First-principles data

According to DFT-r2SCAN, neutral Cu on the Ir site (Cu_Ir) (site 2 of 3) in CuIr₃La₄ in Pmm2 (supercell of 32 atoms) has a DOS near E_F (about ±0.4 eV) of 0.607 states/eV per atom.

At the DFT (LDA) level, BiIn₂Se₃S in C2/m (remark: doubtful: it includes the strain energy of another functional's geometry) shows an enthalpy of formation of -0.44 eV atom⁻¹.

According to HISS+SOC, Cu₃PtY₄ in Pmm2 has a V/N of 22.2 A^3/atom.

According to DFT-PBEsol, a (100)-oriented slab of ZrMn₂Ge₂ (roughly 8 angstroms thick, using the ordered phase's crystallographic axes) has a vacuum work function of 4.45 eV.

According to DFT-HSE06, hafnium digermanide (0001) in P6₂22 (16.3 Å thick film) (remark: doubtful: it includes the strain energy of another functional's geometry) has a surface energy per unit area of 1.75 J m⁻².

According to DFT-HSE06, Fe₆SiGe₂ in P6̄2m has a calculated VBM–CBM gap of 0.00 eV.

At the DFT-r2SCAN level, a (100)-oriented slab of SnPd₂Pt₂ (t_film ≈ 9 Å, surface ∥ parent {100}_tet) shows a vacuum work function of 4.81 eV.

According to DFT-HSE06, Ag₈Pt (001) in I4/mmm (6.0 Å thick film) has a calculated VBM–CBM gap of 0.00 eV.

At the DFT-HSE06 level, As replacing Se (As_Se) (2-fold site) in ZnNa₂Ge₂Se₆ in Fmmm (substituted fraction x = 1/24) shows a lattice constant a of 11.22 Å, a b-axis lattice constant of 11.21 Å, a c of 18.97 Å, an average distance from the dopant site to its 2 nearest neighbors of 2.443 Å and a relative change in mean atomic volume of 0.192 %.

According to DFT-r2SCAN, VNbO₅ (100) in P4/nmm (10.2 Å thick film) has a surface energy per unit area of 0.81 J m⁻².

According to BEEF-vdW, TiHfGe₂O₈ in Imm2 has an enthalpy of formation of -2.40 eV atom⁻¹.

According to r²SCAN+rVV10, the (001) surface of AuCuSeS3 in P21/m (7.6 Å film) has an EA of 4.52 eV.